{"compound": "SiO2 on the polar faces of 4H-SiC", "system": "Si atom (bonded to 3 C at 1.87 to 1.98 Å; 1.9 Å from the defect's centre; 3.1 Å into the 4H-SiC from the interface at the Si face (0001) of 4H-SiC) at a C vacancy (charge 0; 1.3 Å into the 4H-SiC from the interface at the Si face (0001) of 4H-SiC) in a stack", "method": "r²SCAN ΔSCF on HSE06 geometries", "remark": "atoms' shifts narrowly missed their lab check; one small model of the interface; atoms move off their sites; the frozen core made Si's shifts 12% too large in test molecules", "Si 2p core-level shift (CLS) referenced to the same atom in the defect-free cell [eV]": -0.63}
{"compound": "surface reaction AlHI2* → AlI2* + H* over η2-CuAl(001) (Al/Cu termination, b < c < a setting)", "method": "rev-vdW-DF2", "remark": "this method missed its lab check", "forward barrier E_a,fwd, referenced to the adsorbed reactant [eV]": 0.58, "TS energy vs. gas-phase reactant [eV]": -1.72}
{"compound": "4H-SiC(000-1) with one H on each top C atom, after adsorbing 8.1 H per nm²", "system": "0.98 nm² supercell", "method": "r²SCAN+rVV10", "remark": "a rebuilt layer, which a real surface needn't reach; on the hexagonally stacked one of this polytype's two terraces", "Q_Bader (mean, before modification) of surface C that ends up bonded to 1 added H [e]": -2.54, "mean QTAIM (Bader) atomic charge of surface C in the modified surface, 1 added H attached [e]": -1.82, "mean C–Si back-bond length before modification, for back bonds that stay intact, surface C bonded to 1 of the added H [Å]": 1.879, "average length of the unbroken C–Si back bonds after surface modification, for surface C atoms with 1 added H attached [Å]": 1.869}
{"compound": "α-cristobalite SiO2(101) surface with 4.9 single silanol groups per nm²", "system": "band of the umbrella of CH3 bonded to Si (3 modes per cell) at the reacting site before the step O-SiMe3* + Al2Me6 → O-Al2Me5* + SiMe4 (earlier: SiMe3(NMe2) binds at O-H and loses NMe2 as HNMe2), 1.6 nm² surface cell", "method": "DFT-PBEsol", "remark": "such values missed their lab check in r2SCAN+rVV10", "intensity-weighted band center in the harmonic approximation [cm-1]": 1216}
{"compound": "diamond cubic Si", "system": "Se–O defect pair (Se_Si–O_i), charge +1, spin 1/2, about Cs symmetry, nucleus: O with 2 Si at 1.60 to 1.64 Å, part of the defect, 3.86 Å from the atom with the most spin", "method": "DFT-HSE06", "remark": "probably depends on the cell's size", "oxygen-17 hyperfine interaction tensor eigenvalue closest to zero [MHz]": 0.56, "intermediate-magnitude principal value of the ¹⁷O hyperfine tensor [MHz]": 0.59, "¹⁷O HFC principal value A_ii (greatest in magnitude) [MHz]": -2.32, "core contribution to the ¹⁷O Fermi contact term [MHz]": 0.73}
{"compound": "monoclinic HfO2", "space_group": "P21/c", "system": "W on Hf's site next to a vacancy of O, charge -1, spin 3/2, on the O site with 3 Hf at a mean 2.08 Å, about C1 symmetry, nucleus: O with 3 Hf at 2.08 to 2.14 Å, 2.82 Å from the atom with the most spin", "method": "DD-PBE0 on HSE06 geometries", "¹⁷O A_iso [MHz]": -5.70, "anisotropic ¹⁷O hyperfine coupling constant b (A∥ = a + 2b) [MHz]": -1.01, "C_Q(¹⁷O) [MHz]": 1.66, "spin density integrated over the atom's Voronoi cell [electrons]": 0.029}
{"compound": "amorphous Ga-Zn oxide (Ga:Zn = 2:1)", "system": "O atom (bonded to 3 Ga; 3.68 Å from the defect) at interstitial H (charge +1; as a hydroxyl; nearest metals Ga at 2.5 Å, Zn at 2.6 Å, Ga at 3.2 Å, Zn at 3.3 Å and Ga at 3.3 Å)", "method": "LAK on r²SCAN geometries", "remark": "such values missed their lab check; a learned potential made the glass; includes a lasting rearrangement of the glass", "electric quadrupole coupling constant C_Q of the O-17 nucleus [MHz]": 6.00}
{"compound": "reaction IrCp(CO)2(g) + 1/2 H2(g) → Ir(s) + CpH(g) + 2 CO(g)", "method": "RPBE//rev-vdW-DF2", "remark": "this method missed its lab check, putting depositions too far uphill", "reaction energy from total electronic energies [eV]": 1.24, "ΔG_rxn (200 °C, each gas at 1 bar) [eV]": 0.11, "ΔG_rxn (300 °C, each gas at 1 bar) [eV]": -0.11, "ΔG_rxn (400 °C, each gas at 1 bar) [eV]": -0.33}
{"compound": "β-Ga2O3", "system": "S–vacancy defect pair (SO–VO), charge +1, spin 1/2, on the O site with 3 Ga at a mean 1.91 Å and the O site with 3 Ga at a mean 1.91 Å, about C1 symmetry, nucleus: Ga with 3 O at 1.85 to 1.89 Å, with the most spin", "method": "DFT-HSE06", "remark": "this charge is never the stable one", "⁶⁹Ga nuclear quadrupole coupling eQV_zz/h [MHz]": 17.0, "EFG asymmetry (V_xx − V_yy)/V_zz": 0.61, "spin density integrated over the atom's Voronoi cell [electrons]": 0.399, "atomic s spin population ρ_s (PAW sphere) [electrons]": 0.110, "local p-channel spin population (PAW-sphere projection) [electrons]": 0.099, "d-orbital spin population in the atom's PAW sphere [electrons]": 0.007}
{"compound": "Sn on Ga's site with added H near the interface of amorphous SiO2 on β-Ga2O3(-201)", "system": "2.6 Å into the β-Ga2O3 from interface 1", "method": "DFT-HSE06", "remark": "one site in one model", "net spin polarization N↑ − N↓ in charge state +2 [Bohr magnetons]": 0.00}
{"compound": "CH3NHCH2(a) → CH3NHCH(a) + H(a) on CoSi2(110)-Co/Si", "method": "harmonic transition-state theory on r²SCAN+rVV10//rev-vdW-DF2", "remark": "the same calculation in rev-vdW-DF2 missed its lab check on barriers; the barrier may be too low, as DFT didn't follow the whole path", "log10(k_1/s⁻¹), forward step, T = 200 °C": 2.9, "log10(k_1/s⁻¹), forward step, T = 300 °C": 4.7, "log10(k_1/s⁻¹), forward step, T = 400 °C": 6.0, "log10 of the site-normalized backward rate constant in s⁻¹ at unit coverages, 300 °C": 5.5}
{"compound": "wurtzite Al0.67Sc0.33N with Y on 16.7% of the cation sites", "system": "(0001) film at -2% biaxial strain, one quasi-random Al24Sc16Y8N48 cell, uniform polarization reversal through the layered hexagonal structure", "method": "DFT-PBEsol", "P_s along c (ΔP/2) [μC/cm2]": 101.9}
{"compound": "2H-WSe2", "space_group": "P63/mmc, No. 194", "system": "O–vacancy defect pair (OSe–VW), 2H polytype, at the measured lattice, charge -3, Cs symmetry, local vibrational mode: the highest of 4", "method": "DFT-PBEsol", "harmonic vibrational frequency [cm-1]": 595}
{"compound": "gaseous Mo(OSi(NH2)3)Cl4", "method": "ωB97X-D3(BJ)", "permanent electric dipole moment (μ) [D]": 7.65}
{"compound": "amorphous mixed oxide of indium, gallium and zinc in the atomic proportions 1:3:6", "system": "O atom (bonded to 1 In, 1 Ga and 2 Zn at 1.85 to 2.28 Å), non-defective cell, melt-quench realization 5", "method": "DFT-r2SCAN", "remark": "such values missed their lab check; a learned potential made the glass; the sign means little, as η is near 1", "electric quadrupole coupling constant C_Q of the O-17 nucleus [MHz]": -2.96, "electric-field-gradient (EFG) asymmetry η": 0.98}
{"compound": "As-substituted In2O3 (Ia-3, 3.12% of In atoms replaced, dopant density 9.5×10²⁰ cm⁻³)", "system": "ordered array of neutral impurities, 6 nearest-neighbor O, pure host's r2SCAN lattice, local symmetry 1, spin-orbit coupling neglected", "method": "LAK on r²SCAN geometries", "remark": "not checked against measurements; another form is close in energy, and other methods may prefer it; one dopant per cell can't show mixed charge states", "number of free carriers per dopant atom in the host bands": 0.00}
{"compound": "cubic In2O3", "system": "F–vacancy defect pair (FO–VIn), at the In site with 6 O neighbors (average distance 2.19 Å), spin moment 1 μB in the +1 charge state and 0 μB in the 0 charge state", "method": "DD-r²SCAN", "remark": "one charge is never the lowest (negative U); the host also self-traps holes; such values missed their lab check", "vertical PL energy, valence band hole captured by the defect at q = 0 [eV]": 0.84}
{"compound": "amorphous ternary oxide containing gallium and zinc in a mole ratio of 1 to 5", "system": "O atom (bonded to 4 Zn; 2.62 Å from the defect) at interstitial H (charge -1; as H on metal; nearest metals Zn at 1.6 Å, Zn at 1.7 Å, Zn at 3.1 Å, Zn at 3.5 Å and Ga at 3.5 Å)", "method": "LAK on r²SCAN geometries", "remark": "such values missed their lab check; a learned potential made the glass; usually not the lowest form at this charge; includes a lasting rearrangement of the glass", "electric quadrupole coupling constant C_Q of the O-17 nucleus [MHz]": 2.26}
{"compound": "amorphous mixed oxide of indium, gallium and zinc in the atomic proportions 10:1:1", "system": "In atom (bonded to 5 O at 2.03 to 2.42 Å), non-defective cell, melt-quench realization 6", "method": "HSE06 on r²SCAN geometries", "remark": "such values missed their lab check, which had only other elements; a learned potential made the glass", "QCC C_Q for In-115 [MHz]": -349}
{"compound": "hydroxylated hexagonal La2O3(0001) (10.0 OH/nm²)", "system": "O atom (in C2H3O2; bonded to C, and to La of the surface; accepting an H bond from O; one of 2 alike) of reacted acetic acid (split into C2H3O2 (on La) and H (on O)), at a coverage of 0.83/nm²", "method": "r²SCAN ΔSCF on r²SCAN+rVV10 geometries", "remark": "its lab check passed, but had no case like this; one of several forms of this termination; the surface is metastable, as it has a lower form; the substrate's O line converged slowly; other products may be lower; a little less sure, as it converged slowly", "ΔBE(O 1s) vs. the substrate peak [eV]": 3.27, "final-state (screening) contribution to the O 1s binding energy shift from the substrate line [eV]": 1.53}
{"compound": "hydrogen interstitial defect in amorphous In-Al-Zn oxide of metal composition In:Al:Zn = 3:1:2", "system": "sample #2, 154 atoms", "method": "HSE06 + transition-state theory with r²SCAN prefactors", "remark": "a learned potential made the glass; the activation energy is too high, to judge by measurements on In-Ga-Zn oxides", "Arrhenius E_a of defect diffusivity D, charge +1, 100–400 °C [eV]": 1.32, "log10 D_0 (cm²/s), q = +1, 100–400 °C": -1.1}
{"compound": "beta-Si3N4", "space_group": "P63/m, No. 176", "system": "C–Ti defect pair (CSi–TiSi), total magnetic moment 0 μB for q = -2 and 1 μB for q = -3, metastable configuration at q = -3", "method": "HISS", "remark": "the spin is unsure; such values missed their lab check", "emission bandwidth at 0 K for hole capture by a center of charge -3 [eV]": 0.56}
{"compound": "freestanding (001)-oriented monoclinic ZrO2 (P21/c) thin film with a thickness of 6 cation layers", "system": "2 La_Zr and 1 V_O in a bare 2×1 cell of 54 Å², dopants in the first subsurface cation layer", "method": "r²SCAN on r²SCAN+rVV10 geometries", "remark": "the same calculation in r2SCAN+rVV10 missed its lab check; includes a lasting rearrangement of the host; the doped film is only metastable with the dopants in the middle", "dopant segregation energy (mid-film reference, negative when segregation is favored) [eV per La]": -0.595}
{"compound": "zincblende Ge0.5Si0.5", "space_group": "F-43m, No. 216", "system": "Cd on the Si site (CdSi), ordered model, q = -2, n_def = 1×10²⁰ cm⁻³, without phonon-carrier scattering", "method": "PBEsol (partly with r²SCAN force constants) + T-matrix and Boltzmann transport", "remark": "the same calculation in r2SCAN missed its lab check on dopants that give free carriers; the real, disordered material conducts heat much less well", "phononic thermal conductivity k_ph at 200 K [W m⁻¹ K⁻¹]": 52.6, "phononic thermal conductivity k_ph at 400 K [W m⁻¹ K⁻¹]": 30.6, "phononic thermal conductivity k_ph at 600 K [W m⁻¹ K⁻¹]": 22.7}